Simulation summary

1. (10-13)-oriented BiPtTeO6 surface in P-31c, trigonal, outermost layer O, subsurface Bi, PtO2 and O: r²SCAN E_vac − EF 4.52 eV
2. ZrNi2Si2 in I4/mmm, (101) surface, ending in half a plane of Zr over Ni: r²SCAN E_vac − EF 3.84 eV
3. (10-11)-oriented RuNb3S6 surface in P6_322, hexagonal, outermost layer S, subsurface S, Nb, S, S, Nb, S, S, Nb, S and Ru: r²SCAN E_vac − EF 5.03 eV
4. (100)-oriented Ba3Nb5O15 surface in P4/mbm, tetragonal, outermost layer O (out of NbO2), subsurface NbO: r²SCAN E_vac − EF 3.29 eV
5. La3Ni3Si7 in Amm2, (100) surface, ending in La2NiSi3 over LaNi2Si4: r²SCAN E_vac − EF 3.31 eV
6. (001)-oriented Mg4ZrAg surface in P4/mmm, tetragonal, outermost layer Mg, subsurface Ag: r²SCAN E_vac − EF 3.05 eV
7. (0001)-oriented InSbS2 surface in R-3m, rhombohedral, outermost layer S, subsurface In: r2SCAN+rVV10 E_vac − EF 6.88 eV
8. (101)-oriented SnSbSe3 surface in P2_1/m, monoclinic, outermost layer Sb, subsurface Se: r2SCAN+rVV10 E_vac − EF 4.92 eV